crystal	space group	theory	remark	highest Γ-point phonon frequency [1/cm]	experiment
Ga6P2AsSb3	P3m1	PET-MAD-S 1.6 (machine-learned potential)	without LO-TO splitting	355	-
cubic B6 La1	Pm3̄m, No. 221	LAK	without LO-TO splitting	1263	highest zone-centre phonon 1262 cm⁻¹ (single crystal, A1g mode, highest of the Raman-active modes, Raman scattering)